Computed values

Within DLPNO-CCSD(T)/CBS//B3LYP-D4 plus ωB97M-V/SMD solvation, the aqueous cleavage of the Ge-H bond of Ge(SiH3)F2-H (a cluster model of SiGe) by F⁻ (3 further explicit waters, etchant at 1 mol/L, associative path) (remark: this method missed its lab check) is found to have a relative Gibbs energy of the pre-reactive complex (25 °C, separated reactants as zero) of 39.7 kJ mol⁻¹, a free energy ΔG of the reaction intermediate referenced to infinitely separated reactants (adduct, 25 °C) of 17.7 kJ mol⁻¹, a Gibbs energy of the second transition state relative to the separated reactants (Ge-O forms, Ge-H breaks and 3 H transfers, 25 °C) of 171.6 kJ/mol and a ΔG(separated reactants → product complex) at 25 °C of -16.3 kJ mol⁻¹.
Within ωB97M-V/SMD//B3LYP-D4, Si–Si oxidation by HO2⁻(aq) in silicon modeled as the Si(SiH3)3-SiH3 cluster (3 additional explicit water molecules, 1 M etchant, stepwise oxidation) (remark: this method missed its lab check; a structure keeps a stray imaginary mode) is found to have a relative Gibbs energy of the pre-reactive complex (25 °C, separated reactants as zero) of 22.6 kJ mol⁻¹.
the aqueous cleavage of the Si-O bond of Si(C3H7)(OH)2-OSiH3 (a cluster model of a low-k film or a silane's monolayer) by acid hydrolysis with H3O⁺ (3 additional explicit water molecules, 1 M etchant, associative mechanism) was studied in r2SCAN-D4/SMD//B3LYP-D4 (remark: this method missed its lab check; probably too high, as the hydronium must stay beside the bond), where its relative Gibbs energy of the pre-reactive complex (25 °C, separated reactants as zero) equals 25.2 kJ mol⁻¹, its free energy ΔG of the reaction intermediate referenced to infinitely separated reactants (adduct, 25 °C) equals 88.9 kJ mol⁻¹, its Gibbs energy of the Si–O cleavage/H-transfer transition state TS2 at 25 °C relative to the reactants at infinite separation equals 85.4 kJ mol⁻¹ and its ΔG(separated reactants → product complex) at 25 °C equals 44.6 kJ mol⁻¹.
the NH3-promoted aqueous-phase hydrolysis of the Si-O linkage in the Si(OH)3-OSiH3 cluster representing SiO2 (3 additional explicit water molecules, 1 M etchant, associative mechanism) was studied in ωB97M-V/C-PCM//B3LYP-D4 (remark: this method missed its lab check), where its relative Gibbs energy of the pre-reactive complex (25 °C, separated reactants as zero) equals 16.3 kJ mol⁻¹, its G_rel of the Si–O bond-forming, H-transfer transition state TS1 (25 °C, zero at separated reactants) equals 68.3 kJ mol⁻¹, its free energy ΔG of the reaction intermediate referenced to infinitely separated reactants (adduct, 25 °C) equals 45.0 kJ mol⁻¹, its Gibbs free energy change ΔG on going from the separated reactants to the second TS (Si–O scission) at 25 °C equals 65.3 kJ mol⁻¹ and its ΔG(separated reactants → product complex) at 25 °C equals 26.6 kJ mol⁻¹.
the aqueous cleavage of the Ga-P bond of Ga(OH)2(H2O)-PH2 (a cluster model of GaP) by HF (no further explicit waters, etchant at 1 mol/L, a path on which the metal first binds the new group) was studied in ωB97M-V/C-PCM//B3LYP-D4 (remark: this method missed its lab check; includes the metal's uptake of water; the metal may hold too few waters), where its relative Gibbs energy of the pre-reactive complex (25 °C, separated reactants as zero) equals -11.6 kJ mol⁻¹, its G_rel of the Ga–F bond-forming, H-transfer transition state TS1 (25 °C, zero at separated reactants) equals 18.4 kJ mol⁻¹, its free energy of intermediate 1 (bond not yet cleaved, new ligand other than water bound to the metal) at 25 °C with respect to the separated reactants equals -44.7 kJ mol⁻¹, its free energy at 25 °C of the second activated complex (2 hydrogen transfers) relative to the sum of the individual reactant free energies equals 37.5 kJ mol⁻¹, its relative Gibbs energy ΔG of INT2 (bond uncleaved, incoming non-water group bound to the metal, 25 °C, separated reactants as zero) equals -24.4 kJ mol⁻¹ and its G_rel of the 3rd TS (Ga-P bond-breaking step, T = 25 °C, zero at isolated reactants) equals 3.1 kJ mol⁻¹.
Within r2SCAN-D4/SMD//B3LYP-D4, the oxidation of the Ge–Si bond in SiGe (modeled as a GeH2(SiH3)-SiH3 cluster) by H2O2 together with F⁻ in aqueous solution (1 mol dm⁻³ preassociated etchant, 3 further water molecules treated explicitly, oxidation in more than one elementary step) (remark: this method missed its lab check) is found to have a relative Gibbs energy of the pre-reactive complex (25 °C, separated reactants as zero) of 26.4 kJ mol⁻¹, an activation free energy from the separated reactants to the first transition state (Si–F bond formation) at 25 °C of 45.9 kJ mol⁻¹, a Gibbs free energy of the first intermediate (bond intact) relative to the separated reactants at 25 °C of 39.3 kJ mol⁻¹, a Gibbs free energy change ΔG on going from the separated reactants to the second TS (Ge–Si scission) at 25 °C of 58.0 kJ mol⁻¹, a G_rel of Int2 (bond cleaved without replacement, T = 25 °C, isolated reactants as zero) of 53.6 kJ mol⁻¹ and a Gibbs energy of the third intermediate relative to the separated reactants (with the bond broken and nothing in its place, 25 °C) of 50.8 kJ/mol.
the aqueous cleavage of the Si-N bond of Si(NHSiH3)2(OH)-NHSiH3 (a cluster model of silicon nitride) by H2SO4 (3 further explicit waters, etchant at 1 mol/L, its parts already together, associative path) was studied in LC-ωPBE-D3(BJ)/SMD//B3LYP-D4 (remark: this method missed its lab check), where its relative Gibbs energy of the pre-reactive complex (25 °C, separated reactants as zero) equals 1.5 kJ mol⁻¹, its activation free energy from the separated reactants to the first transition state (Si–O bond formation) at 25 °C equals 20.3 kJ mol⁻¹, its Gibbs free energy of the first intermediate (adduct) relative to the separated reactants at 25 °C equals 7.5 kJ mol⁻¹, its G(INT2, adduct) − G(separated reactants) at 25 °C equals 7.1 kJ mol⁻¹, its G(TS2) − G(separated reactants) for H transfer at 25 °C equals 6.1 kJ mol⁻¹ and its free energy of adduct intermediate IM3 with respect to the isolated reactants at 25 °C equals -15.1 kJ mol⁻¹.
Within r2SCAN-D4/SMD//B3LYP-D4, the aqueous cleavage of the Si-O bond of Si(CH3)3-OSiH3 (a cluster model of a low-k organosilicate) by OH⁻ with N(CH3)4⁺ (3 further explicit waters, etchant at 1 mol/L, its parts already together, associative path) (remark: this method missed its lab check) is found to have a relative Gibbs energy of the pre-reactive complex (25 °C, separated reactants as zero) of 25.8 kJ mol⁻¹, an activation free energy from the separated reactants to the first transition state (Si–O bond formation) at 25 °C of 71.5 kJ mol⁻¹, a free energy ΔG of the reaction intermediate referenced to infinitely separated reactants (adduct, 25 °C) of 58.6 kJ mol⁻¹, a Gibbs free energy change ΔG on going from the separated reactants to the second TS (Si–O scission) at 25 °C of 65.8 kJ mol⁻¹ and a ΔG(separated reactants → product complex) at 25 °C of -8.7 kJ mol⁻¹.
Within LC-ωPBE-D3(BJ)/SMD//B3LYP-D4, the aqueous oxidation of the Si-H bond of SiH2(GeH3)-H (a cluster model of SiGe) by H2O2 (3 further explicit waters, etchant at 1 mol/L, multistep oxidation) (remark: this method missed its lab check) is found to have a relative Gibbs energy of the pre-reactive complex (25 °C, separated reactants as zero) of 29.0 kJ mol⁻¹, a free energy ΔG of the reaction intermediate referenced to infinitely separated reactants (adduct, 25 °C) of 106.0 kJ mol⁻¹, a G(TS2) − G(separated reactants) at 25 °C (TS2: H–O formation, Si–H and O–O cleavage) of 160.8 kJ mol⁻¹ and a ΔG(separated reactants → product complex) at 25 °C of -393.6 kJ mol⁻¹.
Si-Si scission by F⁻(aq) (Si model cluster: SiH2(OH)-SiH2SiH3) (3 additional explicit water molecules, 1 M etchant, associative mechanism) was studied in LC-ωPBE-D3(BJ)/SMD//B3LYP-D4 (remark: this method missed its lab check), where its relative Gibbs energy of the pre-reactive complex (25 °C, separated reactants as zero) equals 22.7 kJ mol⁻¹, its activation free energy from the separated reactants to the first transition state (Si–F bond formation) at 25 °C equals 56.0 kJ mol⁻¹, its Gibbs free energy of the first intermediate (adduct) relative to the separated reactants at 25 °C equals 39.9 kJ mol⁻¹, its relative Gibbs energy of TS2 (Si-Si cleavage, 25 °C, separated reactants = 0) equals 71.3 kJ mol⁻¹, its Gibbs energy of the 2nd intermediate with respect to the infinitely separated reactants at 25 °C (bond ruptured, new group attached to the centre) equals 60.3 kJ mol⁻¹ and its relative Gibbs energy of the third transition state (hydrogen transfer, 25 °C, separated reactants = 0) equals 56.3 kJ mol⁻¹.
the wet-etch step in which aqueous F⁻ breaks the Ge-Sn bond of the GeSn cluster model Ge(OH)3-SnH3 (3 additional explicit water molecules, 1 M etchant, associative mechanism) was studied in LC-ωPBE-D3(BJ)/SMD//B3LYP-D4 (remark: this method missed its lab check), where its relative Gibbs energy of the pre-reactive complex (25 °C, separated reactants as zero) equals 34.4 kJ mol⁻¹, its activation free energy from the separated reactants to the first transition state (Ge–F bond formation) at 25 °C equals 51.9 kJ mol⁻¹, its Gibbs free energy of the first intermediate (adduct) relative to the separated reactants at 25 °C equals 47.4 kJ mol⁻¹, its Gibbs free energy change ΔG on going from the separated reactants to the second TS (Ge–Sn scission) at 25 °C equals 116.0 kJ mol⁻¹, its Gibbs energy of the 2nd intermediate with respect to the infinitely separated reactants at 25 °C (bond ruptured, new group attached to the centre) equals 111.9 kJ mol⁻¹ and its TS3 free energy referenced to the free reactants (Ge-O bond making, 25 °C) equals 119.6 kJ mol⁻¹.
Within r2SCAN-D4/SMD//B3LYP-D4, the cleavage of the Ge–Ge bond in the Ge cluster model GeH2(OH)-GeH3 by aqueous HF2⁻ (3 additional explicit water molecules, 1 M etchant, direct pathway without adduct formation) (remark: this method missed its lab check) is found to have a relative Gibbs energy of the pre-reactive complex (25 °C, separated reactants as zero) of 17.3 kJ mol⁻¹, a Gibbs free energy of the intermediate (bond cleaved, new group on the central atom) relative to the separated reactants at 25 °C of 110.9 kJ mol⁻¹, a G(TS2) − G(separated reactants) for H transfer at 25 °C of 106.0 kJ mol⁻¹ and a ΔG(separated reactants → product complex) at 25 °C of 3.1 kJ mol⁻¹.
H3PO4 attack on a B(OH)2-NHSiH3 cluster representing SiBN with B–N bond rupture in aqueous medium (3 additional explicit water molecules, 1 M etchant, associative mechanism) was studied in ωB97M-V/SMD//B3LYP-D4 (remark: this method missed its lab check), where its relative Gibbs energy of the pre-reactive complex (25 °C, separated reactants as zero) equals 24.4 kJ mol⁻¹, its activation free energy from the separated reactants to the first transition state (B–O bond formation) at 25 °C equals 51.9 kJ mol⁻¹, its free energy ΔG of the reaction intermediate referenced to infinitely separated reactants (adduct, 25 °C) equals 7.0 kJ mol⁻¹, its Gibbs free energy change ΔG on going from the separated reactants to the second TS (B–N scission) at 25 °C equals 27.7 kJ mol⁻¹ and its ΔG(separated reactants → product complex) at 25 °C equals -2.5 kJ mol⁻¹.
the aqueous cleavage of the Si-O bond of Si(OH)3-OAs(OH)2 (a cluster model of arsenic-doped oxide) by water (3 further explicit waters, in pure water, associative path) was studied in ωB97M-V/C-PCM//B3LYP-D4 (remark: this method missed its lab check), where its relative Gibbs energy of the pre-reactive complex (25 °C, separated reactants as zero) equals 0.6 kJ mol⁻¹, its activation free energy from the separated reactants to the first transition state (Si–O bond formation) at 25 °C equals 50.4 kJ mol⁻¹, its Gibbs free energy of the first intermediate (adduct) relative to the separated reactants at 25 °C equals 46.8 kJ mol⁻¹, its G(INT2, adduct) − G(separated reactants) at 25 °C equals 76.4 kJ mol⁻¹, its Gibbs free energy of TS3 (Si-O bond cleavage and H transfer) relative to the separated reactants at 25 °C equals 85.9 kJ mol⁻¹ and its ΔG(separated reactants → product complex) at 25 °C equals 15.0 kJ mol⁻¹.
the aqueous cleavage of the Si-Si bond of SiH2(OH)-SiH2PH2 (a cluster model of phosphorus-doped silicon) by F⁻ (3 additional explicit water molecules, 1 M etchant, associative mechanism) was studied in ωB97M-V/C-PCM//B3LYP-D4 (remark: this method missed its lab check), where its relative Gibbs energy of the pre-reactive complex (25 °C, separated reactants as zero) equals 21.3 kJ mol⁻¹, its activation free energy from the separated reactants to the first transition state (Si–F bond formation) at 25 °C equals 47.0 kJ mol⁻¹, its Gibbs free energy of the first intermediate (adduct) relative to the separated reactants at 25 °C equals 27.0 kJ mol⁻¹, its relative Gibbs energy of TS2 (Si-Si cleavage, 25 °C, separated reactants = 0) equals 39.0 kJ mol⁻¹, its Gibbs energy of the 2nd intermediate with respect to the infinitely separated reactants at 25 °C (bond ruptured, new group attached to the centre) equals 33.4 kJ mol⁻¹ and its relative Gibbs energy of the third transition state (hydrogen transfer, 25 °C, separated reactants = 0) equals 33.1 kJ mol⁻¹.
Within r2SCAN-D4/SMD//B3LYP-D4, the H3PO4-promoted aqueous-phase hydrolysis of the Si-N linkage in the Si(NH2)3-NHSi(CH3)3 cluster representing SiCN (3 additional explicit water molecules, 1 M etchant, associative mechanism) (remark: this method missed its lab check) is found to have a relative Gibbs energy of the pre-reactive complex (25 °C, separated reactants as zero) of -26.0 kJ mol⁻¹, an activation free energy from the separated reactants to the first transition state (Si–O bond formation) at 25 °C of -4.5 kJ mol⁻¹, a Gibbs free energy of the first intermediate (adduct) relative to the separated reactants at 25 °C of -22.2 kJ mol⁻¹, a free energy at 25 °C of the second activated complex (2 hydrogen transfers) relative to the sum of the individual reactant free energies of -17.8 kJ mol⁻¹, a G(INT2, adduct) − G(separated reactants) at 25 °C of -75.9 kJ mol⁻¹ and a free energy of adduct intermediate IM3 with respect to the isolated reactants at 25 °C of -69.8 kJ mol⁻¹.
aqueous Si-Sn scission with HF2⁻ as the etching species (SiH3-SnH3 cluster for SiGeSn) (3 additional explicit water molecules, 1 M etchant, associative mechanism) was studied in r2SCAN-D4/SMD//B3LYP-D4 (remark: this method missed its lab check), where its relative Gibbs energy of the pre-reactive complex (25 °C, separated reactants as zero) equals 29.0 kJ mol⁻¹, its activation free energy from the separated reactants to the first transition state (Si–F bond formation) at 25 °C equals 55.3 kJ mol⁻¹, its Gibbs free energy of the first intermediate (adduct) relative to the separated reactants at 25 °C equals 35.8 kJ mol⁻¹, its Gibbs energy of the 2nd intermediate with respect to the infinitely separated reactants at 25 °C (bond ruptured, new group attached to the centre) equals 25.6 kJ mol⁻¹, its ΔG(INT3) vs. separated reactants (bond broken, new group on the center, 25 °C) equals 26.6 kJ mol⁻¹ and its free energy of the H-transfer transition state TS4 relative to the isolated reactants at 25 °C equals 34.0 kJ mol⁻¹.
Within ωB97M-V/SMD//B3LYP-D4, the aqueous cleavage of the B-N bond of B(OH)2-NHB(NH2)2 (a cluster model of boron nitride) by HF with H3O⁺ (1 M pre-complexed etchant, +3 explicit H2O, associative route) (remark: this method missed its lab check) is found to have a relative Gibbs energy of the pre-reactive complex (25 °C, separated reactants as zero) of -21.4 kJ mol⁻¹, a G_rel of the B–F bond-forming, H-transfer transition state TS1 (25 °C, zero at separated reactants) of 17.4 kJ mol⁻¹, a Gibbs free energy of the first intermediate (adduct) relative to the separated reactants at 25 °C of -4.0 kJ mol⁻¹, a G(TS2) − G(separated reactants) for H transfer at 25 °C of 8.3 kJ mol⁻¹, a G(INT2, adduct) − G(separated reactants) at 25 °C of -26.5 kJ mol⁻¹ and a G_rel of the 3rd TS (B-N bond-breaking step, T = 25 °C, zero at isolated reactants) of -25.8 kJ mol⁻¹.
Within ωB97M-V/SMD//B3LYP-D4, Ge–Si bond oxidation by aqueous H2O2/NH3 in the Ge(SiH3)(OH)2-SiH3 cluster model of SiGe (1 mol dm⁻³ preassociated etchant, 3 further water molecules treated explicitly, oxidation in more than one elementary step) (remark: this method missed its lab check) is found to have a relative Gibbs energy of the pre-reactive complex (25 °C, separated reactants as zero) of 20.0 kJ mol⁻¹, a G_rel of the Si–O bond-forming, H-transfer transition state TS1 (25 °C, zero at separated reactants) of 39.6 kJ mol⁻¹, a Gibbs free energy of the first intermediate (bond intact) relative to the separated reactants at 25 °C of 23.3 kJ mol⁻¹, a Gibbs free energy change ΔG on going from the separated reactants to the second TS (Ge–Si scission) at 25 °C of 46.2 kJ mol⁻¹, a G_rel of Int2 (bond cleaved without replacement, T = 25 °C, isolated reactants as zero) of 15.7 kJ mol⁻¹ and a Gibbs energy of the third transition state relative to the separated reactants (Ge-O forms, Si-O forms and O-O breaks, 25 °C) of 65.2 kJ/mol.
Within ωB97M-V/C-PCM//B3LYP-D4, the aqueous cleavage of the Si-O bond of Si(CH=CH2)(OH)2-OSiH3 (a cluster model of a low-k film or a silane's monolayer) by H3PO4 (3 further explicit waters, etchant at 1 mol/L, associative path) (remark: this method missed its lab check) is found to have a relative Gibbs energy of the pre-reactive complex (25 °C, separated reactants as zero) of 14.9 kJ mol⁻¹, an activation free energy from the separated reactants to the first transition state (Si–O bond formation) at 25 °C of 50.0 kJ mol⁻¹, a Gibbs free energy of the first intermediate (adduct) relative to the separated reactants at 25 °C of 46.9 kJ mol⁻¹, a G(TS2) − G(separated reactants) for H transfer at 25 °C of 83.1 kJ mol⁻¹, a G(INT2, adduct) − G(separated reactants) at 25 °C of 65.7 kJ mol⁻¹ and a ΔG(separated reactants → product complex) at 25 °C of 19.9 kJ mol⁻¹.
the aqueous cleavage of the Si-O bond of Si(OH)2-O in the ring Si(OH)2O(SiH2O)3 (a cluster model of SiO2) by HF (3 additional explicit water molecules, 1 M etchant, associative mechanism) was studied in ωB97M-V/SMD//B3LYP-D4 (remark: this method missed its lab check), where its relative Gibbs energy of the pre-reactive complex (25 °C, separated reactants as zero) equals 24.3 kJ mol⁻¹, its relative Gibbs free energy of TS1 (Si-F bond forming and 2 H transfers, 25 °C, separated reactants set to zero) equals 55.4 kJ mol⁻¹, its Gibbs free energy of the first intermediate (adduct) relative to the separated reactants at 25 °C equals 37.6 kJ mol⁻¹, its G(TS2) − G(separated reactants) for H transfer at 25 °C equals 43.5 kJ mol⁻¹, its G(INT2, adduct) − G(separated reactants) at 25 °C equals 43.0 kJ mol⁻¹ and its G_rel of the 3rd TS (Si-O bond-breaking step, T = 25 °C, zero at isolated reactants) equals 43.8 kJ mol⁻¹.
Within r2SCAN-D4/SMD//B3LYP-D4, the Sn–O bond-breaking reaction of the SnO2 model cluster Sn(OH)3-OSn(OH)3 with AcOH in water (3 additional explicit water molecules, 1 M etchant, pathway in which the metal first binds the incoming group) (remark: this method missed its lab check; includes the metal's uptake of water; the metal may hold too few waters; forms with a further bridge, which can be much lower, were left out) is found to have a relative Gibbs energy of the pre-reactive complex (25 °C, separated reactants as zero) of -55.8 kJ mol⁻¹, an activation free energy from the separated reactants to the first transition state (Sn–O bond formation) at 25 °C of -48.7 kJ mol⁻¹, a Gibbs free energy of the intermediate (bond intact, new non-water ligand on the metal) relative to the separated reactants at 25 °C of -100.7 kJ mol⁻¹, a Gibbs energy of the second transition state relative to the separated reactants (Sn-O forms and Sn-O breaks, 25 °C) of -55.9 kJ/mol and a ΔG(separated reactants → product complex) at 25 °C of -82.9 kJ mol⁻¹.
Within ωB97M-V/C-PCM//B3LYP-D4, water-induced Nb–O bond scission in aqueous NbO(OH)2-ONbO(OH)2 (a molecular model of Nb2O5) (microsolvated by 3 additional waters, hydrolysis in pure water) (remark: this method missed its lab check; includes the metal's uptake of water; the metal may hold too few waters; forms with a further bridge, which can be much lower, were left out) is found to have a relative Gibbs energy of the pre-reactive complex (25 °C, separated reactants as zero) of -32.7 kJ mol⁻¹, a ΔG‡ (Nb–O cleavage, 25 °C, vs. separated reactants) of 30.2 kJ mol⁻¹ and a ΔG(separated reactants → product complex) at 25 °C of 26.2 kJ mol⁻¹.
the aqueous oxidation of the Ge-H bond of Ge(SiH3)F2-H (a cluster model of SiGe) by HO2⁻ (3 further explicit waters, etchant at 1 mol/L, multistep oxidation) was studied in r2SCAN-D4/SMD//B3LYP-D4 (remark: this method missed its lab check), where its relative Gibbs energy of the pre-reactive complex (25 °C, separated reactants as zero) equals 10.5 kJ mol⁻¹, its free energy ΔG of the reaction intermediate referenced to infinitely separated reactants (adduct, 25 °C) equals -33.1 kJ mol⁻¹, its G(TS2) − G(separated reactants) at 25 °C (TS2: H–O formation, Ge–H and O–O cleavage) equals 29.7 kJ mol⁻¹ and its ΔG(separated reactants → product complex) at 25 °C equals -431.8 kJ mol⁻¹.
Si–H oxidation in Si(SiH3)2F–H (Si cluster model) by CH3CO3H(aq) (3 additional explicit water molecules, 1 M etchant, stepwise oxidation) was studied in LC-ωPBE-D3(BJ)/SMD//B3LYP-D4 (remark: this method missed its lab check), where its relative Gibbs energy of the pre-reactive complex (25 °C, separated reactants as zero) equals 24.3 kJ mol⁻¹, its relative Gibbs free energy of TS1 (Si-O bond forming and 2 H transfers, 25 °C, separated reactants set to zero) equals 39.6 kJ mol⁻¹, its free energy ΔG of the reaction intermediate referenced to infinitely separated reactants (adduct, 25 °C) equals 39.0 kJ mol⁻¹, its free energy of the second transition state (H–O bond forming, Si–H and O–O bonds breaking, hydrogen transfer) with respect to the isolated reactants at 25 °C equals 102.2 kJ mol⁻¹ and its ΔG(separated reactants → product complex) at 25 °C equals -424.1 kJ mol⁻¹.
Si-Si scission by F⁻(aq) (Si model cluster: SiH2(OH)-SiH(SiH3)2) (3 additional explicit water molecules, 1 M etchant, associative mechanism) was studied in r2SCAN-D4/SMD//B3LYP-D4 (remark: this method missed its lab check), where its relative Gibbs energy of the pre-reactive complex (25 °C, separated reactants as zero) equals 14.9 kJ mol⁻¹, its activation free energy from the separated reactants to the first transition state (Si–F bond formation) at 25 °C equals 34.9 kJ mol⁻¹, its Gibbs free energy of the first intermediate (adduct) relative to the separated reactants at 25 °C equals 30.0 kJ mol⁻¹, its Gibbs energy of the 2nd intermediate with respect to the infinitely separated reactants at 25 °C (bond ruptured, new group attached to the centre) equals 17.3 kJ mol⁻¹, its relative Gibbs energy of the third transition state (hydrogen transfer, 25 °C, separated reactants = 0) equals 18.4 kJ mol⁻¹ and its ΔG(separated reactants → product complex) at 25 °C equals -56.2 kJ mol⁻¹.
Within LC-ωPBE-D3(BJ)/SMD//B3LYP-D4, the aqueous reaction in which the HO2⁻ anion oxidizes the germanium–silicon bond of the SiGe model cluster GeH2(SiH3)-SiH3 (1 further explicit water, etchant at 1 mol/L, multistep oxidation) (remark: this method missed its lab check; with so few waters the separated reactants lie too high, so the etchant seems too reactive) is found to have a relative Gibbs energy of the pre-reactive complex (25 °C, separated reactants as zero) of 27.8 kJ mol⁻¹, an activation free energy from the separated reactants to the first transition state (Si–O bond formation) at 25 °C of 32.8 kJ mol⁻¹, a Gibbs free energy of the intermediate (bond intact) relative to the separated reactants at 25 °C of 12.3 kJ mol⁻¹, a Gibbs energy of the second transition state relative to the separated reactants (Ge-O forms, Ge-Si breaks and O-O breaks, 25 °C) of 59.1 kJ/mol and a ΔG(separated reactants → product complex) at 25 °C of -410.2 kJ mol⁻¹.
the aqueous cleavage of the Si-O bond of Si(OSiH3)(OH)2-OSiH3 (a cluster model of SiO2) by HO2⁻ (keeping its O-O bond) (3 further explicit waters, etchant at 1 mol/L, associative path) was studied in LC-ωPBE-D3(BJ)/SMD//B3LYP-D4 (remark: this method missed its lab check), where its relative Gibbs energy of the pre-reactive complex (25 °C, separated reactants as zero) equals -16.2 kJ mol⁻¹, its activation free energy from the separated reactants to the first transition state (Si–O bond formation) at 25 °C equals 34.3 kJ mol⁻¹, its free energy ΔG of the reaction intermediate referenced to infinitely separated reactants (adduct, 25 °C) equals 5.4 kJ mol⁻¹, its Gibbs free energy change ΔG on going from the separated reactants to the second TS (Si–O scission) at 25 °C equals 56.6 kJ mol⁻¹ and its ΔG(separated reactants → product complex) at 25 °C equals 14.7 kJ mol⁻¹.
Within ωB97M-V/C-PCM//B3LYP-D4, the GeH2(SiH3)-SiH3 + OH⁻ + N(CH3)4⁺ reaction (aqueous, Ge-Si cleavage, SiGe cluster model) (direct mechanism with no adduct intermediate, 3 additional explicit waters, preformed etchant complex at 1 mol/L) (remark: this method missed its lab check) is found to have a relative Gibbs energy of the pre-reactive complex (25 °C, separated reactants as zero) of 36.4 kJ mol⁻¹, a Gibbs free energy of the intermediate (bond cleaved, new group on the central atom) relative to the separated reactants at 25 °C of 94.0 kJ mol⁻¹, a G(TS2) − G(separated reactants) for H transfer at 25 °C of 107.3 kJ mol⁻¹ and a ΔG(separated reactants → product complex) at 25 °C of 17.5 kJ mol⁻¹.
Within ωB97M-V/SMD//B3LYP-D4, the aqueous cleavage of the Si-O bond of SiH3-OSiH3 (a cluster model of hydrogen silsesquioxane) by F⁻ (3 further explicit waters, etchant at 1 mol/L, associative path) (remark: this method missed its lab check) is found to have a relative Gibbs energy of the pre-reactive complex (25 °C, separated reactants as zero) of 39.3 kJ mol⁻¹, a free energy ΔG of the reaction intermediate referenced to infinitely separated reactants (adduct, 25 °C) of 22.6 kJ mol⁻¹ and a ΔG(separated reactants → product complex) at 25 °C of 40.7 kJ mol⁻¹.
Within LC-ωPBE-D3(BJ)/SMD//B3LYP-D4, the aqueous oxidation of the Si-Si bond of Si(GeH3)2(OH)-SiH3 (a cluster model of SiGe) by H2O2 (3 further explicit waters, etchant at 1 mol/L, multistep oxidation) (remark: this method missed its lab check) is found to have a relative Gibbs energy of the pre-reactive complex (25 °C, separated reactants as zero) of 20.7 kJ mol⁻¹, a free energy ΔG of the reaction intermediate referenced to infinitely separated reactants (adduct, 25 °C) of 85.7 kJ mol⁻¹, a Gibbs free energy of TS2 (Si–O formation, Si–Si and O–O cleavage, H transfer) relative to the separated reactants at 25 °C of 135.0 kJ mol⁻¹ and a ΔG(separated reactants → product complex) at 25 °C of -490.7 kJ mol⁻¹.
Within r2SCAN-D4/SMD//B3LYP-D4, HF attack on an Y(OH)F(H2O)-OY(OH)2(H2O) cluster representing Y2O3 with Y–O bond rupture in aqueous medium (3 additional explicit water molecules, 1 M etchant, pathway in which the metal first binds the incoming group) (remark: this method missed its lab check; includes the metal's uptake of water; the metal may hold too few waters; forms with a further bridge, which can be much lower, were left out) is found to have a relative Gibbs energy of the pre-reactive complex (25 °C, separated reactants as zero) of -105.1 kJ mol⁻¹, an activation free energy from the separated reactants to the first transition state (Y–F bond formation) at 25 °C of -69.2 kJ mol⁻¹, a free energy of intermediate 1 (bond not yet cleaved, new ligand other than water bound to the metal) at 25 °C with respect to the separated reactants of -126.3 kJ mol⁻¹, a relative Gibbs energy ΔG of INT2 (bond uncleaved, incoming non-water group bound to the metal, 25 °C, separated reactants as zero) of -86.7 kJ mol⁻¹, a G_rel of the 3rd TS (Y-O bond-breaking step, T = 25 °C, zero at isolated reactants) of -87.6 kJ mol⁻¹ and a ΔG(separated reactants → product complex) at 25 °C of -97.9 kJ mol⁻¹.